Compound & Symmetry & Theory & Remark & Result \\
\hline
SrSiAs2 & I-42d & AM05 & - & electron effective mass m* 0.38 m_0 \\
Y2SnC & R-3m & DFT-PBEsol & - & elastic stiffness c13 41.71 GPa; elastic stiffness c33 162.2 GPa; elastic stiffness c44 46.98 GPa; VRH Poisson's ratio 0.244; longitudinal sound velocity v$_{l}$ (polycrystalline) 5.070 km s⁻¹; polycrystalline transverse sound velocity 2.950 km s⁻¹ \\
Sc$_{3}$ZnGa$_{3}$Ge$_{2}$ & P$\bar{6}$2m & DFT-r2SCAN & - & unit-cell edge length a 6.832 Å; lattice parameter c 3.910 Å; crystallographic density D$_{x}$ 5.828 g/cm3; mean nearest-neighbor separation 2.638 Å \\
Sc$_{4}$Bi$_{3}$Te & Cmmm & DFT-HSE06 & - & bulk elastic modulus 66 GPa \\
Ga4AlSbAs4 & R3m & DFT-HSE06 & - & theoretical band gap E$_{g}$ 0.6 eV \\
Zr$_{3}$Te$_{5}$Se & R3 & r2SCAN+D3(BJ) & - & average volume per atom 30 A^3/atom \\
RbBiO$_{2}$ & C2/c & r2SCAN+D3(BJ) & - & ε$_{s}$ 11 \\
NaCaLaF6 & P3 & DFT-PBEsol & - & theoretical minimum vertical band gap 6.727 eV \\
HfZr3P4 & Pm-3m & DFT (LDA) & - & ΔH$_{f}$ -1.4 eV atom⁻¹ \\
VTiWSi$_{6}$ & P2 & DFT-HSE06 & doubtful: it includes the strain energy of another functional's geometry & ΔH$_{f}$ -0.5 eV atom⁻¹ \\
ZrSnSe4 & P2/m & DFT (LDA) & - & average volume per atom 24 A^3/atom \\
HfIn$_{2}$Al & I$\bar{4}$m2 & AM05 & - & frequency of the lowest Γ-point optical mode (negative values denote imaginary frequencies) 75.87 cm⁻¹ \\
Sr$_{3}$STe$_{2}$ & P$\bar{3}$m1 & GLLB-SC & - & electron effective mass m* 0.40 m_0 \\
ordered Ta$_{2.5}$Nb$_{0.5}$Si$_{2}$ & P4/m & PET-OMat-S (machine-learned potential) & - & polycrystalline transverse sound velocity 2.981 km s⁻¹; elastic Debye temperature θ$_{D}$ 393.1 K \\
ScPdAs & F$\bar{4}$3m & SevenNet-l3i5+D3(BJ) (machine-learned potential) & - & ΔH$_{f}$ -1.0 eV atom⁻¹ \\
FePtNi$_{2}$ & F222 & DFT-r2SCAN & - & theoretical band gap E$_{g}$ 0.0 eV \\